crystal  space group  case  functional  result
La6GeAs3S2  P-1, no. 2  neutral Ge interstitial, 36-atom host supercell  PBEsol  electronic density of states near the Fermi level (within about 0.4 eV) 0.343 states/eV per atom
Sc2Pt2Pd2ZnCd  P-4m2, no. 115  -  r²SCAN  calculated bandgap energy 0.00 eV
BaTiAs2O8  P-3  -  LDA  ΔH_f -2.31 eV per atom
Ruddlesden-Popper distrontium stannate  I4/mmm, no. 139  -  rigid-ion Morse (force field)  volume 15.0 Å³ per atom